DFT results

Within LAK with a full core hole on r²SCAN geometries, an O atom (neighbours Ga at 1.83 Å (which has 4 O), Zn at 2.05 Å (5 O), Zn at 2.20 Å (5 O), In at 2.27 Å (6 O); 3.55 Å from the defect) at an O vacancy (charge +2; the missing O was bonded to 1 In, 2 Ga and 1 Zn; nearest metals In at 2.4 Å, Ga at 2.5 Å, Zn at 2.5 Å, Ga at 2.7 Å and Ga at 3.3 Å) in low-density amorphous structure of InGaZnO₄ at 5.53 grams per cubic centimetre (broadened by 1 eV, energy scale aligned to the experimental peak of ZnO) (remark: such values missed their lab check; a learned potential made the glass) is found to have a photon energy of the 5th of 5 absorption maxima at the oxygen K edge of 543.3 eV.
Within r²SCAN with a full core hole, an O atom (neighbours Ga at 1.85 Å (which has 4 O), Ga at 1.88 Å (4 O), In at 2.12 Å (5 O); 2.57 Å from the defect) at an O vacancy (charge 0; the missing O was bonded to 1 In, 1 Ga and 1 Zn; nearest metals Zn at 1.5 Å, Ga at 1.6 Å, In at 2.5 Å, Ga at 3.1 Å and Ga at 3.1 Å) in a-InGaZnO (In:Ga:Zn = 1:3:2) (broadened by 1 eV, energy scale aligned to the experimental peak of ZnO) (remark: such values missed their lab check; a learned potential made the glass) is found to have a photon energy of the 5th of 5 absorption maxima at the oxygen K edge of 547.3 eV.
An O atom (neighbours Zn at 1.98 Å (which has 5 O), In at 2.13 Å (4 O), In at 2.16 Å (6 O), In at 2.22 Å (6 O); 2.96 Å from the defect) at an O vacancy (charge 0; the missing O was bonded to 2 In, 1 Ga and 1 Zn; nearest metals Ga at 1.3 Å, In at 2.0 Å, In at 2.4 Å, Zn at 2.5 Å and In at 3.5 Å) in amorphous In-Ga-Zn oxide (In:Ga:Zn = 4:1:1) (1 eV broadening, energy scale calibrated to ZnO's measured peak) was studied in r²SCAN with a full core hole (remark: such values missed their lab check; a learned potential made the glass), where its photon energy of the 5th of 6 absorption maxima at the oxygen K edge equals 541.5 eV and its photon energy of the 6th of 6 absorption maxima at the oxygen K edge equals 543.4 eV.
An O atom (neighbours In at 2.02 Å (which has 5 O), In at 2.14 Å (6 O), In at 2.14 Å (6 O)) in amorphous In-Ga-Zn oxide (In:Ga:Zn = 2:1:1) (defect-free, quenched sample 2, 1 eV broadening, energy scale calibrated to ZnO's measured peak) was studied in r²SCAN with half a core hole (remark: such values missed their lab check; a learned potential made the glass), where its photon energy of the 5th of 5 absorption maxima at the oxygen K edge equals 544.8 eV.
An O atom (neighbours Ga at 1.88 Å (which has 5 O), Zn at 1.93 Å (4 O), In at 2.06 Å (5 O)) in amorphous In-Ga-Zn oxide (In:Ga:Zn = 1:1:4) (defect-free, quenched sample 1, 1 eV broadening, energy scale calibrated to ZnO's measured peak) was studied in r²SCAN with a full core hole (remark: such values missed their lab check; a learned potential made the glass), where its photon energy of the 5th of 5 absorption maxima at the oxygen K edge equals 540.8 eV.
Within LAK with a full core hole on r²SCAN geometries, an O atom (neighbours Ga at 1.88 Å (which has 4 O), Ga at 1.94 Å (5 O), In at 2.12 Å (5 O); 2.93 Å from the defect) at an O vacancy (charge 0; the missing O was bonded to 3 In and 1 Ga; nearest metals Ga at 1.6 Å, In at 1.9 Å, In at 2.4 Å, In at 2.5 Å and In at 3.7 Å) in amorphous In-Ga oxide (In:Ga = 3:1) (1 eV broadening, energy scale calibrated to ZnO's measured peak) (remark: such values missed their lab check; a learned potential made the glass) is found to have a photon energy of the 5th of 5 absorption maxima at the oxygen K edge of 544.5 eV.
Within LAK with a full core hole on r²SCAN geometries, an O atom (neighbours Zn at 1.98 Å (which has 4 O), Zn at 2.00 Å (4 O), Zn at 2.06 Å (4 O), In at 2.17 Å (5 O); 2.73 Å from the defect) at an O vacancy (charge 0; the missing O was bonded to 3 In; nearest metals In at 1.8 Å, In at 1.9 Å, In at 2.7 Å, Zn at 3.0 Å and Zn at 3.3 Å) in amorphous In-Zn oxide (In:Zn = 1:1) (1 eV broadening, energy scale calibrated to ZnO's measured peak) (remark: such values missed their lab check; a learned potential made the glass) is found to have a photon energy of the 5th of 5 absorption maxima at the oxygen K edge of 547.0 eV.
An O atom (neighbours Ga at 2.03 Å (which has 5 O), In at 2.07 Å (5 O), In at 2.16 Å (5 O)) in amorphous In-Ga-Zn oxide (In:Ga:Zn = 4:2:3) (defect-free, quenched sample 2, 1 eV broadening, energy scale calibrated to ZnO's measured peak) was studied in r²SCAN with a full core hole (remark: such values missed their lab check; a learned potential made the glass), where its photon energy of the 5th of 5 absorption maxima at the oxygen K edge equals 540.2 eV.